- reaction Pt(CH2CHCH2)2(g) + SiH2I2(g) → PtSi(s) + 2 CH3CHCH2(g) + I2(g): optB88-vdW//rev-vdW-DF2 (remark: this method missed its lab check, putting depositions too far uphill) electronic reaction energy ΔEr -2.00 eV, Gibbs free energy of reaction at 200 °C and 1 bar partial pressure of each gas -2.64 eV, Gibbs free energy of reaction at 300 °C and 1 bar partial pressure of each gas -2.79 eV, Gibbs free energy of reaction at 400 °C and 1 bar partial pressure of each gas -2.94 eV
- the aqueous cleavage of the Si-O bond of Si(OH)3-OSiH3 (a cluster model of SiO2) by HF2⁻, 4 further explicit waters, etchant at 1 mol/L, associative path: ωB97M-V/C-PCM//B3LYP-D4 (remark: this method missed its lab check; the change with temperature is unreliable) log10 k (Eyring, per bond, k in s⁻¹, 80 °C, 1 M etchant) 2.8